Calculated properties

DD-PBE0 on HSE06 geometries gives the N–B complex (NO–BMg) in MgO (charge -1, spin 1/2, about Cs symmetry, nucleus: Mg with 5 O at 2.02 to 2.15 Å, 1 N at 2.09 Å and 1 B at 2.38 Å, 2.38 Å from the atom with the most spin) (remark: this charge is never the stable one; the isotropic part lacks core polarization) an isotropic hyperfine constant a(²⁵Mg) of -5.16 MHz and an anisotropic ²⁵Mg hyperfine coupling constant b (A∥ = a + 2b) of -0.15 MHz.